formula  space group  system  method  remark  result
Sn₃CuO₄  P4mm  biaxial ε_∥ = +1%, (001) plane  r2SCAN+rVV10  -  density of states within about 0.2 eV of the Fermi energy 0.206 states/eV per atom; ΔE vs. the undeformed cell 2.097 meV/atom; average in-plane normal stress (+ tensile, − compressive) 2.158 GPa
Al₂RhCu  P4/mmm  -  DFT (LDA)  -  density of states within about 0.2 eV of the Fermi energy 0.348 states/eV per atom; mean carrier speed at the Fermi energy 7.091 10⁵ m/s
Ni3Cu3Sn2  Pm  +1% uniaxial strain along [100]  DFT (PBEsol)  -  density of states within about 0.2 eV of the Fermi energy 0.500 states/eV per atom; ΔE vs. the undeformed cell 0.454 meV/atom; uniaxial normal stress (compression negative) 1.112 GPa
ReMoSe₄  -  nanosheet, strained -1% along both in-plane axes  WC  -  density of states within about 0.2 eV of the Fermi energy 0.384 states/eV per atom
Ru₃LaAs₂  P6/mmm  biaxial ε_∥ = +0.8%, (0001) plane  DFT (PBEsol)  -  density of states within about 0.2 eV of the Fermi energy 0.661 states/eV per atom; average in-plane normal stress (+ tensile, − compressive) 1.950 GPa
AuBO₂  R3̄m  -  DFT (PBE)  doubtful  density of states within about 0.2 eV of the Fermi energy 0.305 states/eV per atom
MoN  I4/mmm  -  DFT (LDA)  -  density of states within about 0.2 eV of the Fermi energy 0.444 states/eV per atom; mean carrier speed at the Fermi energy 5.005 10⁵ m/s; energy relative to the NiAs-type phase 356.9 meV/atom
RuSi₂  Fm3̄m  fixed NiSi₂ cell  DFT (r2SCAN)  -  density of states within about 0.2 eV of the Fermi energy 0.596 states/eV per atom; mean carrier speed at the Fermi energy 6.640 10⁵ m/s
B2 LuAu  Pm-3m  +2% biaxial strain in the (001) plane  DFT (PBEsol)  doubtful: the k-mesh, or the interpolation on it, may be too coarse  density of states within about 0.2 eV of the Fermi energy 0.494 states/eV per atom
Cu₅Ni₃  Cm  biaxial ε_∥ = +0.75%, (001) plane  DFT (PBE)  doubtful  density of states within about 0.2 eV of the Fermi energy 0.770 states/eV per atom
Fe3MnPtNi  P4mm  -0.75% biaxial strain in the (001) plane  DFT (r2SCAN)  -  density of states within about 0.2 eV of the Fermi energy 0.456 states/eV per atom; near-E_F spin polarization -10.07 %; maximum site-projected spin moment 3.091 μ_B
L12 Pt3Zn  Pm-3m  -  DFT (LDA)  doubtful  density of states within about 0.2 eV of the Fermi energy 0.831 states/eV per atom